Simulation summary

BaLaPt8B2 (space group P6/mmm), neutral Pt vacancy (6-fold site), 36-atom cell, from the pure elements / DFT-PBEsol / defect formation energy 0.6 eV
(010) Bi$_2$Te$_2$Se surface (space group P2$_1$/m), 4.3 Å thick film / DFT-HSE06 / electron affinity 4.6 eV
Mg$_2$AgGaS$_4$ (space group I$\bar{4}$2m) / TASK / mean electron mass 0.30 m_e
Pt$_3$B (space group P222$_1$), N-for-B substitution, 1 of 8 replaced / DFT-r2SCAN / density of states within about 0.4 eV of the Fermi level 0.439 states/eV per atom
2H-stannic sulfide, 2D sheet, layer count 5 / rev-vdW-DF2 / ionization energy 6.8 eV; vs expt.: SnS2 (P-3m1): ionisation energy 6.44 eV (single crystal, 300 K, slight surface contamination, possible band bending, XPS)
Zn$_4$B$_6$O$_{13}$ (space group I$\bar{4}$3m), Ga-for-Zn substitution, 1 of 8 replaced / r2SCAN+D3(BJ) / net spin moment of the cell 1 μB / largest spin moment on one atom 0.176 μB
Cs$_4$HCl$_2$Br (space group P2/m), neutral vacancy on the Cs sublattice (next to 2 Br, 3 Cl and 1 H), 32 atoms per supercell / DFT-PBEsol / calculated widest gap near the Fermi level 3.555 eV / calculated gap between filled and empty levels 0.000 eV
Sc2InN3 (space group P4/nmm), (001) surface, 13.6 Å film / DFT-HSE06 / surface energy 0.9 J/m2
Pt$_5$SSe$_5$Te$_4$ (space group P3m1) / HISS / density of states within about 0.4 eV of the Fermi level 0.203 states/eV per atom
La2NiZnO6 (space group R-3), (11-20) surface, 8.2 Å film / DFT-r2SCAN / mean distance to the nearest neighbour 1.972 Å / distance between the film's outermost nuclei 7.532 Å / shortest distance between two atoms 1.790 Å
(001) Cu$_6$Zn$_5$Ge surface (space group P2/m), 6.4 Å thick film / DFT-r2SCAN (remark: doubtful) / density of states within about 0.2 eV of the Fermi level 0.310 states/eV per atom
Mg2Au4Sn (space group C2/m) / SOGGA / density of states within about 0.4 eV of the Fermi level 0.305 states/eV per atom